DFT results

| crystal | symmetry | system | functional | remark | surface energy [J/m²] |
|---|---|---|---|---|---|
| molybdenum trisulphide (1 0 -1) | No. 11 | - | r²SCAN+rVV10 | - | 0.21 |
| NaSr7Ir4Ta4O24 (0 1 0) | No. 1 | - | DFT (r2SCAN) | - | 1.39 |
| Lu2CuAl | P4/mmm | (110) surface | DFT (PBEsol) | - | 1.35 |
| Ti2GaO (21-30) | No. 194 | - | DFT (r2SCAN) | - | 1.63 |
| Ag7RhP8N16 (1 1 -1) | No. 3 | - | DFT (r2SCAN) | may be polar | 1.32 |
| KAs (1 0 0) | No. 19 | - | r²SCAN+rVV10 | - | 0.34 |
| BeZnSi2As4 (1 0 1) | No. 7 | - | DFT (r2SCAN) | - | 0.85 |
| Ni4GeAs (0 2 1) | No. 31 | no spin | DFT (r2SCAN) | - | 1.17 |
| Ba2PtH4 (1 1 6) | No. 139 | - | r²SCAN+rVV10 | - | 0.70 |
| Ba2Sc8Ir5Pd3 (0 0 1) | No. 139 | - | DFT (PBEsol) | - | 0.22 |
| TiSi10P12 (10-13) | No. 156 | - | DFT (r2SCAN) | may be polar | 1.12 |
| NbNi6Ga (1 1 0) | No. 221 | no spin | DFT (r2SCAN) | - | 2.59 |
| AuSb16F47 | Cm | (100) surface | r²SCAN+rVV10 | - | 0.26 |
| LiScHf4Zr15O39 | P1 | (100) surface | DFT (r2SCAN) | - | 1.33 |
| Sb9Te4 | R-3m | (0001) surface | r²SCAN+D4 | - | 0.21 |
| BaHf6N9 (2 1 1) | No. 10 | - | DFT (r2SCAN) | - | 0.82 |
| NaZr2TaC2S2 (01-18) | No. 166 | - | DFT (r2SCAN) | - | 0.93 |
| Zr3As (3 1 0) | No. 86 | - | DFT (r2SCAN) | - | 1.78 |
| ScIrTe (1 1 0) | No. 216 | - | DFT (r2SCAN) | - | 1.08 |
| CoGaAl2 (1 1 1) | No. 136 | no spin | r²SCAN+rVV10 | - | 1.59 |
| YRh2B2 (0 1 0) | No. 70 | - | DFT (r2SCAN) | - | 1.75 |
| B4AsP3 | P3m1 | (10-10) surface | r²SCAN+rVV10 | - | 1.65 |
| MgAl2Te4 (1 1 1) | No. 39 | - | r²SCAN+rVV10 | - | 0.49 |
| barium metaniobate (01-12) | No. 147 | - | DFT (r2SCAN) | - | 0.63 |